Simulation summary

We ran r²SCAN on Ti2Ge in I4/mcm and found that its density of states within about 0.2 eV of the Fermi level is 0.463 states/eV per atom, its shear modulus (Hill average) is 99.33 GPa, its Young's modulus (Hill average) is 240.5 GPa, its elastic constant C11 is 246.6 GPa, its elastic constant C12 is 88.24 GPa and its elastic constant C13 is 75.65 GPa.
When Pt₃W₂ in I4/mmm is calculated with r²SCAN, the density of states within about 0.2 eV of the Fermi level is 0.727 states/eV per atom.
When L12 Rh₃Ta in Pm3̄m is calculated with LDA, the density of states within about 0.2 eV of the Fermi level is 0.544 states/eV per atom, the mean Fermi velocity is 5.254 10⁵ m/s, the shear modulus (Hill average) is 177.2 GPa, the Young's modulus (Hill average) is 447.7 GPa, the elastic constant C11 is 485.3 GPa and the elastic constant C12 is 229.8 GPa.
We ran SCAN+rVV10 on Ag₂Pd₅Sb in I4/mmm and found that its density of states within about 0.2 eV of the Fermi level is 0.430 states/eV per atom.